1. loss of one H atom from adsorbed (CH<sub>3</sub>)<sub>3</sub>CNH<sub>2</sub> to the Rh(111) surface, leaving CH<sub>3</sub>C(CH<sub>2</sub>)(CH<sub>3</sub>)NH<sub>2</sub>* and H*, at a NH precoverage of 7.9 per nm², surface cell area 1.01 nm²: harmonic transition-state theory on rev-vdW-DF2 (remark: this method missed its lab check on clean surfaces' barriers; the layer rearranges into a higher form than its reference, and a lower one may exist; may be too fast, as any rise to the separated fragments isn't counted) log10 of the forward rate constant in s⁻¹ (200 °C) -4.1, log10 of the forward rate constant in s⁻¹ (300 °C) -1.4, log10 of the forward rate constant in s⁻¹ (400 °C) 0.5, log10 of the reaction probability per collision from the gas (300 °C, if the layer doesn't block it) -13.7
2. the reaction cyclo[CH2CH2CHCHCH]* → CpH* + H* on Ru(10-11): harmonic transition-state theory on RPBE//rev-vdW-DF2 log10 of the forward rate constant in s⁻¹ (200 °C) 12.4, log10 of the forward rate constant in s⁻¹ (300 °C) 12.6, log10 of the forward rate constant in s⁻¹ (400 °C) 12.7, log10 of the backward rate constant in s⁻¹ (300 °C, per site at unit coverages) 8.6
3. the reaction SiI2OCH(CH2N(CH3)2)(CH3)* → SiIOCH(CH2N(CH3)2)(CH3)* + I* on Ni-terminated δ-Ni2Si(100) (axes b < a < c): harmonic transition-state theory on rev-vdW-DF2 (remark: this method missed its lab check on barriers) log10 of the forward rate constant in s⁻¹ (200 °C) 10.9, log10 of the forward rate constant in s⁻¹ (300 °C) 11.1, log10 of the forward rate constant in s⁻¹ (400 °C) 11.3, log10 of the backward rate constant in s⁻¹ (300 °C, per site at unit coverages) 6.9
4. the reaction SiI2CH2CHCH2* → CH2CHCH2* + SiI2* on Si-terminated NiSi2(111): harmonic transition-state theory on r2SCAN+rVV10//rev-vdW-DF2 (remark: the same calculation in rev-vdW-DF2 missed its lab check on barriers; a reactant or product has no intact minimum; further bonds break past the saddle) log10 of the forward rate constant in s⁻¹ (200 °C) 1.6, log10 of the forward rate constant in s⁻¹ (300 °C) 3.9, log10 of the forward rate constant in s⁻¹ (400 °C) 5.5
5. the reaction CH3CH* → CH3C* + H* on Si-terminated hexagonal MoSi2(10-11): harmonic transition-state theory on optB88-vdW//rev-vdW-DF2 (remark: the same calculation in rev-vdW-DF2 missed its lab check on barriers) log10 of the forward rate constant in s⁻¹ (200 °C) 5.2, log10 of the forward rate constant in s⁻¹ (300 °C) 6.6, log10 of the forward rate constant in s⁻¹ (400 °C) 7.6, log10 of the backward rate constant in s⁻¹ (300 °C, per site at unit coverages) 7.8
6. MoO<sub>2</sub>(CH<sub>3</sub>)F* + H* -> MoO<sub>2</sub>F* + CH<sub>4</sub>* on Mo (110): harmonic transition-state theory on r2SCAN+rVV10//rev-vdW-DF2 (remark: the same calculation in rev-vdW-DF2 missed its lab check on barriers; the saddle is only one stage's, and another may be higher; DFT didn't follow the whole path) log10 of the forward rate constant in s⁻¹ (200 °C, per site at unit coverages) 4.6, log10 of the forward rate constant in s⁻¹ (300 °C, per site at unit coverages) 6.2, log10 of the forward rate constant in s⁻¹ (400 °C, per site at unit coverages) 7.4, log10 of the backward rate constant in s⁻¹ (300 °C, per site at unit coverages) 6.2
7. Al(CH<sub>3</sub>)<sub>2</sub>Cl* → Al(CH<sub>3</sub>)<sub>2</sub>* + Cl* on Cu(111): harmonic transition-state theory on RPBE//rev-vdW-DF2 log10 of the forward rate constant in s⁻¹ (200 °C) 10.8, log10 of the forward rate constant in s⁻¹ (300 °C) 11.3, log10 of the forward rate constant in s⁻¹ (400 °C) 11.7, log10 of the backward rate constant in s⁻¹ (300 °C, per site at unit coverages) 12.1, log10 of the reaction probability per collision from the gas (300 °C) -6.2
8. reaction of adsorbed Al(CH<sub>3</sub>) with adsorbed H to give adsorbed Al and adsorbed CH<sub>4</sub> on the Al/Ir-terminated (110) surface of IrAl: harmonic transition-state theory on optB88-vdW//rev-vdW-DF2 (remark: the same calculation in rev-vdW-DF2 missed its lab check on barriers) log10 of the forward rate constant in s⁻¹ (200 °C, per site at unit coverages) -9.5, log10 of the forward rate constant in s⁻¹ (300 °C, per site at unit coverages) -5.7, log10 of the forward rate constant in s⁻¹ (400 °C, per site at unit coverages) -3.1, log10 of the backward rate constant in s⁻¹ (300 °C, per site at unit coverages) 1.7